DFT (r2SCAN) predicts that Mg3ZnO4 (C2/m) (at 1.5 GPa) has a longest Mg bond length in the first coordination shell of 2.102 Å and a volume change of -0.833 %.
DFT (r2SCAN) gives Ba2MgCd3Ge4 (C222) (+1% biaxial strain in the (001) plane) a longest Mg bond length in the first coordination shell of 2.776 Å and an out-of-plane strain normal to (001) of -0.804 %.